{"formula": "SrMg2CaH8 (strontium magnesium calcium hydride)", "sg": "P-3m1", "xc": "DFT-LDA", "remark": "doubtful", "reciprocal of the direction-averaged inverse hole effective mass [mₑ]": 1.415}